Computed values

[PBEsol] TaNb₇N₅ [Amm2], neutral V_Nb center (site 4 of 4), 26-atom simulation cell, with respect to the elemental phases: ΔE_f = 2.61 eV
[PBEsol] CdSbP [C2] (remark: without LO-TO splitting): highest-frequency Γ mode without LO–TO splitting = 417 cm^-1
[r2SCAN] Co₂AgAl [P6̄m2], (112̄0)-oriented surface, 8.0-Å-thick slab: average distance from each atom to its closest neighbor = 2.452 Å, slab thickness d between the centres of the outermost atoms = 7.100 Å, shortest interatomic distance d_min = 2.361 Å
[r2SCAN] Pb₄CdS₅ [I4/m], (001)-oriented surface, 8.8-Å-thick slab: E_vac − E_CBM = 3.25 eV
[HSE06] Sc2IrNi3 [R-3m]: c33 = 264.4 GPa, c44 = 55.47 GPa, Hill-averaged Poisson ratio = 0.344, longitudinal wave speed c_L in a polycrystal = 5.305 km s⁻¹, transverse elastic wave velocity in the polycrystal = 2.588 km s⁻¹, θ_D from elastic constants = 357.6 K
[r2SCAN] TaVCrC₂ [R3m]: electronic DOS in a window of about ±0.4 eV centered on the Fermi energy = 0.662 states/eV per atom
[PBEsol] Na₂AgCl₃ [Immm], (100)-oriented surface, 7.9-Å-thick slab: calculated smallest direct gap = 2.252 eV
[PBEsol] Ba₂Cu₃AgO₄ [C2/m]: average volume per atom = 16.7 Å3/atom
[LDA] Sc2BiSbO8 [Cmmm], (100) surface, 10.0 Å film: E_vac − E_F = 7.56 eV
[PBEsol] LaNi2In [P63/mmc], Ba substituting for La, 1 in 8 (remark: doubtful): substitution energy = 1.10 eV
[HSE06] Hg₂WO₄ [C2/c], neutral V_O center (3-fold site), 28 atoms per supercell: calculated maximum bandgap in the neighbourhood of the Fermi energy = 2.330 eV, calculated ε(lowest unoccupied) − ε(highest occupied) = 2.330 eV
[HSE06] MAX-phase Ti₂GaC, Sn_Ga center, substitution level 1/8: substitution energy = -0.10 eV
[GFN1-xTB (tight binding)] Ti6VMoC6N2 [Pm]: ΔH_mix relative to Ti₃MoC₃N (R3m) and Ti₃VC₃N (R3m) = -124.1 meV atom⁻¹
[r2SCAN+rVV10] In₂PbF₄ [I4/mmm], two-dimensional crystal, 1-layer slab: valence band maximum below the vacuum level = 5.52 eV
[r2SCAN] Sr₂IrZn [R3m], (112̄0)-oriented surface, 10.8-Å-thick slab: E_vac − E_F = 2.86 eV
[r2SCAN] Sc₆PtTe₂ [P31m], neutral Pt_Te center, 27 atoms per supercell: average outward breathing displacement of the defect's nearest neighbours = -0.109 Å, largest displacement of a host atom = 0.190 Å
[HSE06] TiGe3O8 [Pmmm]: calculated maximum bandgap in the neighbourhood of the Fermi energy = 3.131 eV, calculated ε(lowest unoccupied) − ε(highest occupied) = 3.131 eV
[MACE-MPA-0+D3(BJ) (machine-learned potential)] Hf2TiInN [P4/mmm], neutral O interstitial, 30-atom cell, from the pure elements: ΔE_f = -4.00 eV
[PBEsol] In₂Se [C2/m], (110)-oriented surface, 7.8-Å-thick slab: calculated band gap E_g = 0.00 eV
[r2SCAN] Ni₅Pd₃Au₆Al₂ [C2]: formation energy = -0.19 eV/atom
[vdW-DF2] RhNiGe [F-43m]: average volume per atom = 16.1 Å3/atom
[HSEsol] ThSi2-type USi₂, (100)-oriented surface, 3.8-Å-thick slab: E_vac − E_F = 3.29 eV; vs observed: USi2 (phase not stated): work function = 3 eV (thermionic emission)
[HSE06] Ba₂CdB₂O₆ [C2/m], (100)-oriented surface, 4.2-Å-thick slab: calculated smallest direct gap = 3.488 eV
[SOGGA] YZrZn [Cmcm], neutral Ar interstitial, 36-atom cell, from the pure elements (remark: doubtful: it includes the strain energy of another functional's geometry): ΔE_f = 4.32 eV
[SevenNet-l3i5 (machine-learned potential)] Ta₄ZnGaC₂ [P6̄m2]: lowest zone-center optical phonon frequency (negative if imaginary) = 50.98 cm^-1
[HSE06] Ti2Ni2Al [P4/mbm], Ag substituting for Ni, 1 in 12 (remark: doubtful: it includes the strain energy of another functional's geometry): substitution energy = 1.55 eV
[HSE06] Sr3Pd3Ga2Sn [Amm2]: formation energy = -0.73 eV/atom
[optB88-vdW] RuRh2Al3 [P4/mmm], neutral H interstitial, 24-atom cell: electronic DOS in a window of about ±0.4 eV centered on the Fermi energy = 0.234 states/eV per atom
[SCAN+rVV10] chalcopyrite CdSiP₂, Sb_P center, substitution level 1/16 (remark: doubtful: it includes the strain energy of another functional's geometry): substitution energy = 1.16 eV
[HSE06] TlHBr₂ [I4/mcm], (100)-oriented surface, 11.0-Å-thick slab: calculated smallest direct gap = 3.621 eV
[r2SCAN] W2Si3Ge [Amm2]: electronic DOS in a window of about ±0.2 eV centered on the Fermi energy = 0.084 states/eV per atom
[PBEsol] Ca3PClBr2 [P4/mmm]: average volume per atom = 27.1 Å3/atom